Compound; Case; Theory; Remark; Result
gas-phase dissociative ionization e⁻ + SiHMe2Cl → SiMe2Cl⁺ + H + 2 e⁻; -; r²SCAN-D4//ωB97X-D3(BJ); not checked against measurements; thermochemical threshold energy at 0 K 10.57 eV
gaseous N2F4⁺; doublet, cation of: tetrafluorohydrazine; ωB97X-D3(BJ); -; "zero-point energy 0.475 eV; lowest harmonic wavenumber 49 cm-1; highest harmonic wavenumber 1262 cm-1"
amorphous InGaZnO4 (cooled at 3 K/ps); "O atom (bonded to 2 In and 1 Zn; 2.52 Å from the defect) at interstitial H (charge -1; as a hydroxyl; nearest metals Zn at 2.4 Å, Ga at 2.5 Å, In at 2.6 Å, In at 2.7 Å and Zn at 3.0 Å)"; r2SCAN; "such values missed their lab check; a learned potential made the glass; it may ionize in a larger cell; metals trap two of the electrons, and in HSE06 such forms are almost never as stable as charge +1; includes a lasting rearrangement of the glass"; "quadrupole coupling C_Q of ¹⁷O 4.17 MHz; field-gradient asymmetry η 0.76"
(2×1)-reconstructed silicon (100) surface with one hydrogen atom bonded to each dimer atom; one impact of a neutral 25 eV He atom, incident along the normal, on a line that passes 1.92 Å from Si 1.2 Å below the top and 0.14 Å from Si 2.5 Å below the top, slab at 0 K; r²SCAN molecular dynamics; "not checked against measurements; the pseudopotentials make the closest collision's repulsion too low; a longer run might end differently; one trajectory, not a mean"; number of the slab's bonds left broken 0.00
4H-SiC(0001) with 1 ML of H atop the surface Si atoms; band of the antisymmetric Mo-O stretch of O bonded to Mo (one mode per cell) at the reacting site after the step Si-H* + MoO2Cl2 → Si-MoO2Cl* + HCl, 1.0 nm² cell; rev-vdW-DF2; "not checked against measurements; the product may have lower forms"; infrared intensity (per cell, field normal to the surface) 0.0 km/mol
dissociation of IrH⁺ into Ir and H⁺ in the gas phase; -; ωB97M-V//ωB97X-D3(BJ); "not checked against measurements; includes a large, rough spin-orbit shift"; dissociation energy at 0 K 7.67 eV
3-cation-layer free-standing (010) slab of C2/m θ-Al2O3; indexed on a 11.8 × 2.9 × 5.6 Å cell, bare; r²SCAN on r²SCAN+rVV10 geometries; not checked against measurements; energy of the crystal that it was cut from relative to the bulk α (corundum, R-3c) phase 54.6 meV per cation
two-atom system of uncharged Ar and Ni in free space; lowest electronic state found, spin-unrestricted; scalar-relativistic Hartree-Fock; unlike r2SCAN's; "net number of unpaired spins (0.5 Å apart) 2; net number of unpaired spins (1.4 Å apart) 2; net number of unpaired spins (1.5 Å apart) 2; net number of unpaired spins (1.6 Å apart) 2; net number of unpaired spins (1.8 Å apart) 2"